{"compound": "Sc5BiSb4", "space_group": "P63/mmc", "system": "interstitial H", "method": "r2SCAN+rVV10", "binding energy Eb of one inserted H atom [eV]": -0.58, "effective volume of one added hydrogen atom [Å³]": 2.6, "net spin moment change of the simulation cell after inserting one hydrogen atom [μB]": 0.00}
{"compound": "SnGe3(1 1 2)", "space_group": "P-4m2, No. 115", "method": "r2SCAN meta-GGA", "specific surface energy [J/m2]": 0.94}